Simulation summary

Within r2SCAN molecular dynamics, the recoil ejection of NH from the surface of β-Si₃N₄(0001) with 6.0 F per nm² and 6.0 NH per nm² (kick 25° from the outward normal at a random open azimuth to the group NH as a whole, which has 2 N-Si bonds to the surface and whose N lies 1.32 Å below the highest atom, 1.50 nm² cell at 0 K, one trajectory after a recoil of 11.47 eV) is found to have a magnetic moment within the NH's atomic spheres (at 5.43 fs) of 0.00 μB, a magnetic moment within the NH's atomic spheres (at 11.43 fs) of 0.41 μB, a magnetic moment within the NH's atomic spheres (at 20.79 fs) of 0.09 μB, a magnetic moment within the NH's atomic spheres (at 32.24 fs) of 1.18 μB, a magnetic moment within the NH's atomic spheres (at 42.5 fs) of 1.25 μB and a magnetic moment within the NH's atomic spheres (at 53.44 fs) of 1.26 μB.